Computed values

With DD-r2SCAN, we obtain for La on Hf's site in HfO2 (Pca21) (net spin 1 μB at charge 0 and 0 μB at charge -1) (remark: the same atoms are lower as another defect; from an extrapolated curve; such values missed their lab check) a relaxation energy (charge 0, from the geometry of charge -1) of 1.18 eV and a Huang Rhys factor (charge 0, from the geometry of charge -1) of 34.